r2SCAN predicts that Re interstitial in a-Ti₃₅Al₁₅N₅₀ (geometry-optimized from the largest cavities, site average) (remark: a learned potential made the glass) has a net atomic charge of Re from Bader analysis, saddle point of the easiest hop of 0.00 e, a QTAIM atomic volume of Re at the saddle point of the hop with the smallest migration barrier of 20.1 Å^3, a μ(Re) at the saddle point, lowest-barrier hop of 0.1 μB and a dNN(Re) at the saddle point of the lowest-barrier hop of 2.01 Å.

RPBE//r²SCAN+rVV10 gives the reaction N(surface) + 3 HF(g) → 3 F(surface) + NH3(g) on GaN(10-10):F,H (one F per top Ga, one H per top N) with 1.0 N nm⁻² each swapped for 3 F (in-plane supercell area: 0.99 nm2) (remark: not checked against measurements; a rebuilt layer, which a real surface needn't reach) a ΔEr averaged over coverage from 0 to this value of -0.30 eV.

r²SCAN+rVV10 gives a B atom (in BCl2; bonded to 2 Cl, and to 2 O of the surface) of the adsorbed product of the step O-H* + BCl3 → O-BCl2* + HCl on hydroxylated monoclinic ZrO2(-111), with 4.5 bridging OH per nm² (coverage 0.75 per nm²) (remark: the product may have lower forms) a d_min(B–Cl) of 1.93 Å, a longest B-Cl bond distance of 2.04 Å, a minimum adsorbate–substrate bond length d(B–O) of 1.36 Å, a maximum B–O bond distance to the substrate of 1.44 Å and a z coordinate relative to the highest non-hydrogen atom of the slab without adsorbate of 0.3 Å.

r²SCAN+rVV10 predicts that wurtzite Al₀.₇₅Sc₀.₂₅N with 8.33% Mg and 8.33% Si on the cation sublattice (0 GPa, one Al₂₈Sc₁₂Si₄Mg₄N₄₈ quasirandom supercell, spatially uniform +P to −P switching through P6_3/mmc) (remark: not checked against measurements) has a ferroelectric switching barrier of 128.4 meV per formula unit, an energy of the switched state referenced to the as-built state, dopants staying on the same sites of 13.8 meV per formula unit and a Ps along c (ΔP/2) of 114.9 μC/cm2.

DD-PBE0 on HSE06 geometries predicts that a complex of a silicon atom occupying a hafnium lattice site and a tungsten atom occupying a hafnium lattice site in ordered Hf₀.₅Zr₀.₅O₂ in Pc (polar o-phase, alternating Hf and Zr (001) layers, charge state 0, total spin S = 1, near-C1 point symmetry) has a net spin magnetization summed over all Hf sites of 0.03 electrons, a net spin magnetization summed over all O sites of 0.42 electrons, a net spin magnetization summed over all Si sites of 0.00 electrons, a net spin magnetization summed over all W sites of 1.48 electrons and a net spin magnetization summed over all Zr sites of 0.08 electrons.

HSE06 on r²SCAN geometries predicts that an In atom (bonded to 5 O; 3.02 Å from the defect) at interstitial H (charge -1; as a hydroxyl; nearest metals In at 2.5 Å, Zn at 2.5 Å, In at 2.6 Å, In at 2.7 Å and In at 3.0 Å) in amorphous In-Zn oxide (In:Zn = 2:1) (remark: such values missed their lab check, which had only other elements; a learned potential made the glass; it may ionize in a larger cell; metals trap two of the electrons, and in HSE06 such forms are almost never as stable as charge +1) has a C_Q (e²qQ/h) of ¹¹⁵In of 110 MHz.

rev-vdW-DF2 on r²SCAN+rVV10 geometries predicts that single Cs atom on free-standing monolayer 1H-WSe₂ with a V_WSe3 vacancy complex (one W and three neighbouring Se, cut from the upper face) (remark: the same calculation in r2SCAN+rVV10 missed its lab check; the saddle is unconfirmed) has an ETS (through-sheet penetration, free atom = 0) of 1.41 eV and a transition-state energy for passing through the sheet, relative to an adatom on the pristine sheet of 2.53 eV.

HSE06 on r²SCAN geometries gives a Ga atom (bonded to 4 O at 1.83 to 1.94 Å) in amorphous multicomponent oxide with In, Ga and Zn cations in a mole ratio of 2:1:3 (pristine structure from quench run 5) (remark: such values missed their lab check; a learned potential made the glass) a ⁷¹Ga QCC (C_Q) of 17.8 MHz.

PBEsol ΔSCF on r²SCAN+rVV10 geometries predicts that an N atom (in C6H14N; bonded to 2 C, and to Ti of the surface) of the adsorbed product of the step SiH3* → SiH2* + H* (earlier: SiH3(NiPr2) dissociates at its bond to NiPr2) on clean (100) surface of TiN (0.86 nm⁻² coverage) (remark: its lab check passed, but had no case like this; the product may have lower forms) has a N 1s binding energy (referenced to the Fermi level, calibrated to one measured line) of 397.72 eV and a N 1s binding energy shift relative to the substrate peak of 0.28 eV.

HSE06 predicts that a near-interface N vacancy with incorporated O in the Si₃N₄/Si(001) stack (distance from interface 1 into the amorphous Si₃N₄: 2.1 Å) (remark: one site in one model; includes a wider rearrangement of the stack; the defect moves or rebonds away from this site; this method missed its lab check) has a (+1/-1) charge transition level above the Si VBM of 0.50 eV.

HSE06 on r²SCAN geometries gives an O atom (bonded to 1 In and 3 Zn at 2.01 to 2.17 Å) in indium zinc oxide (amorphous, 1 In per 2 Zn) (pristine structure from quench run 6) (remark: such values missed their lab check; a learned potential made the glass) a ¹⁷O quadrupole coupling constant (C_Q) of -1.08 MHz.

optB86b-vdW on r²SCAN geometries predicts that silver diffusing by the vacancy mechanism in PtAl₂ in Fm-3m (substitutional on the Al site, paired with V_Al) (remark: the same calculation in r2SCAN missed its lab check) has an activation energy of diffusion at a fixed vacancy concentration of 0.86 eV.